First-principles data

compound  space group  method  Cu–F nearest-neighbor distance [Å]  Pd–F nearest-neighbor distance [Å]  Tl–F nearest-neighbor distance [Å]
Tl<sub>3</sub>Cu<sub>2</sub>PdF<sub>9</sub>  #5  r2SCAN+U  1.89  2.13  2.81